{"formula": "AgRhZn4", "sg": "C2/m", "xc": "DFT-r2SCAN", "mean Bader basin volume (Rh) [Å³]": 17.3, "mean Bader basin volume (Ag) [Å³]": 17.4, "mean Bader basin volume (Zn) [Å³]": 12.7}